zircon-type HfSiO4(100) with a trigonal Ag2F(01-11) overlayer
functional: r2SCAN+rVV10 with HSE06 band edges
remark: this method failed a lab check: a barrier's change between two metals on one substrate
n-SBH: 3.60 eV
p-SBH: 3.69 eV

ScAs on BeTe(001)
functional: r2SCAN with HSE06 band edges
remark: this method failed a lab check: a barrier's change between two contacts on one III–V crystal; this method failed a lab check: a barrier's change between two nitrides or other such compounds on Si or Ge
n-SBH: 1.69 eV
p-SBH: 0.722 eV

monolayer phosphorene on TiN(100)
functional: r2SCAN+rVV10 with HSE06 band edges
remark: this method failed a lab check: a barrier's change between two contacts, against spectra
n-SBH: 0.180 eV
p-SBH: 1.34 eV

trigonal SiO2(10-10) with a tetragonal Ti3Ge(100) overlayer
functional: r2SCAN+rVV10 with HSE06 band edges
remark: this method failed a lab check: a barrier's change between two metals on one substrate
n-SBH: 2.32 eV
p-SBH: 5.54 eV

Ga on Cd2SeTe(110)
functional: r2SCAN with HSE06 band edges
remark: this method failed a lab check: a barrier's change between two contacts on one III–V crystal; this method failed a lab check: a barrier's change between two nitrides or other such compounds on Si or Ge
n-SBH: -0.0600 eV
p-SBH: 1.16 eV

rhombohedral InSe(0001) with an orthorhombic IrSi(011) overlayer
functional: r2SCAN+rVV10 with HSE06 band edges
remark: this method failed a lab check: a barrier's change between two metals on one substrate
n-SBH: -0.198 eV
p-SBH: 1.32 eV

tetragonal Si3Ge(110) [diamond structure (100)] with a tetragonal NbAs(001) overlayer
functional: r2SCAN+rVV10 with HSE06 band edges
remark: this method failed a lab check: a barrier's change between two metals on one substrate
n-SBH: 0.499 eV
p-SBH: 0.326 eV

tetragonal RuIn3(101) with a hexagonal Re(0001) overlayer
functional: r2SCAN+rVV10 with HSE06 band edges
remark: this method failed a lab check: a barrier's change between two metals on one substrate
n-SBH: 0.274 eV
p-SBH: 0.286 eV